Computed values

Compound; Symmetry; System; Theory; Remark; Lowest stable charge state [e]
alpha-Al2O3; R-3c; Br on the O site (BrO); r2SCAN with HSE06 band edges; "a further charge may be stable; this method missed its lab check"; 0.00